With HSE, we obtain for neutral antisite nickel on the molybdenum sublattice (next to 6 Mo, 4 Ni and 2 W) in ordered W1.5Mo1.5Ni (space group P4mm, no. 99) (32-atom cell, from the pure elements) (remark: doubtful: it includes the strain energy of another functional's geometry) a formation energy E_f of -0.05 eV.
Calculations on a neutral niobium monovacancy (site 1 of 2) in C8Nb3TaTi4 (space group C2/m, no. 12) (48-atom cell, from the pure elements) with GGA-PBEsol yield a formation energy E_f of 6.34 eV.
With DFT-LDA, we obtain for a neutral aluminum monovacancy (next to 6 Ag and 6 Al) in Ag4Al5 (space group C2/m, no. 12) (27-atom cell, Ag-rich) (remark: doubtful: it includes the strain energy of another functional's geometry) a formation energy E_f of 0.70 eV.
With HSE, we obtain for a neutral silver monovacancy (10-fold site) in Ag5Br2F3 (space group C2/m, no. 12) (30-atom cell, from the pure elements) (remark: doubtful: it includes the strain energy of another functional's geometry) a formation energy E_f of 1.20 eV.
Calculations on a neutral oxygen monovacancy (site 2 of 3) in O5Y2Zr (space group C2/c, no. 15) (32-atom cell, from the pure elements) with r2SCAN+D3(BJ) yield a formation energy E_f of 7.11 eV.
With GGA-PBEsol, we obtain for neutral antisite nickel on the phosphorus sublattice in Ni4P2Zr (space group P4_2/mnm, no. 136) (28-atom cell, from the pure elements) a formation energy E_f of 3.02 eV.
Calculations on a neutral Na-on-Ba antisite (site 1 of 2) in NaBa3Ru2O9 (space group P-3m1) (30-atom cell, from the pure elements) with rMS-RPBEl (remark: doubtful: it includes the strain energy of another functional's geometry) yield a formation energy E_f of 3.58 eV.
With r²SCAN, we obtain for a neutral Nb vacancy in Nb2Al (space group I4/mcm) (24-atom cell, Nb-rich) a formation energy E_f of 3.26 eV.
With r2SCAN+SOC, we obtain for neutral antisite indium on the copper sublattice (site 1 of 2) in ordered Cu3In0.5Ga0.5 (space group P-6m2, no. 187) (24-atom cell, from the pure elements) (remark: doubtful: it includes the strain energy of another functional's geometry) a formation energy E_f of 0.89 eV.
With GGA-PBEsol, we obtain for a neutral scandium monovacancy (14-fold site) in ordered Sc4.5Al1.5N (space group P-3m1, no. 164) (28-atom cell, from the pure elements) a formation energy E_f of 2.86 eV.
Calculations on neutral hydrogen in an interstitial position in C2Ga2MnV3 (space group P3m1, no. 156) (32-atom cell, from the pure elements) with GGA-PBEsol yield a formation energy E_f of 0.30 eV.
With HSE, we obtain for a neutral Rh interstitial in Ca2RhPd3Ge4 (space group P-4m2) (40-atom cell, from the pure elements) (remark: doubtful: it includes the strain energy of another functional's geometry) a formation energy E_f of 0.81 eV.
With HSE, we obtain for a neutral Ir vacancy in HfIrGe (space group Pnma) (24-atom cell, from the pure elements) (remark: doubtful: it includes the strain energy of another functional's geometry) a formation energy E_f of 2.36 eV.
Calculations on neutral antisite phosphorus on the gallium sublattice (site 4 of 5) in AlGa5PSb5 (space group P1, no. 1) (24-atom cell, from the pure elements) with GGA-PBEsol (remark: doubtful) yield a formation energy E_f of 1.56 eV.
Calculations on a neutral Ta interstitial in VTaCSi (space group P-3m1) (32-atom cell, from the pure elements) with r2SCAN+SOC yield a formation energy E_f of 2.75 eV.
Calculations on a neutral Zn vacancy (site 1 of 3) in Au4Zn3In (space group P4/mmm) (32-atom cell, from the pure elements) with HSE (remark: doubtful: it includes the strain energy of another functional's geometry) yield a formation energy E_f of 0.52 eV.